Calculated properties

amorphous gallium zinc oxide with an atomic Ga:Zn ratio of 5:1, O atom (bonded to 2 Ga and 1 Zn; 2.94 Å from the defect) at an O vacancy holding one H (charge -1; as H on metal; the missing O was bonded to 3 Ga; nearest metals Ga at 1.8 Å, Ga at 1.8 Å, Ga at 1.9 Å, Zn at 3.6 Å and Ga at 3.6 Å) by LAK on r2SCAN geometries (remark: such values missed their lab check; a learned potential made the glass; metals trap two of the electrons) -> C_Q(¹⁷O) 5.20 MHz
amorphous 2:3:1 indium-gallium-zinc oxide, O atom (bonded to 1 In and 2 Ga; 2.71 Å from the defect) at an O vacancy with one H 3.0 Å away (charge -1; as H on metal; the missing O was bonded to 2 Ga and 1 Zn; the metals nearest to the vacant site are Zn at 1.8 Å, In at 2.0 Å, In at 2.5 Å, Ga at 3.3 Å and Ga at 3.5 Å) by LAK on r2SCAN geometries (remark: such values missed their lab check; a learned potential made the glass; metals trap two of the electrons, and in HSE06 such forms are almost never as stable as charge +1; includes a lasting rearrangement of the glass) -> C_Q(¹⁷O) 4.26 MHz
amorphous indium gallium oxide with an atomic In:Ga ratio of 1:2, O atom (bonded to 2 In and 1 Ga; 3.45 Å from the defect) at interstitial H (charge -1; as H on metal; nearest metals Ga at 1.5 Å, Ga at 2.8 Å, Ga at 3.0 Å, Ga at 3.3 Å and In at 3.4 Å) by HSE06 on r2SCAN geometries (remark: such values missed their lab check; a learned potential made the glass; usually not the lowest form at this charge) -> C_Q(¹⁷O) 6.48 MHz
amorphous 3:2:1 indium-gallium-zinc oxide, O atom (bonded to 3 In at 2.06 to 2.23 Å), defect-free, quenched sample 8 by LAK on r2SCAN geometries (remark: such values missed their lab check; a learned potential made the glass) -> C_Q(¹⁷O) 5.44 MHz
amorphous indium zinc oxide with an atomic In:Zn ratio of 2:1, O atom (bonded to 3 In and 1 Zn; 3.38 Å from the defect) at an O vacancy (charge +2; the missing O was bonded to 3 In; nearest metals In at 2.0 Å, In at 2.0 Å, In at 2.2 Å, In at 3.4 Å and In at 3.4 Å) by HSE06 on r2SCAN geometries (remark: such values missed their lab check; a learned potential made the glass) -> C_Q(¹⁷O) 5.18 MHz
amorphous In-Ga oxide (In:Ga = 2:1), O atom (bonded to 2 In and 1 Ga at 1.85 to 2.14 Å) (the lower in coupling of 2 such), defect-free, quenched sample 4 by r2SCAN with semicore states (remark: such values missed their lab check; a learned potential made the glass) -> C_Q(¹⁷O) 2.73 MHz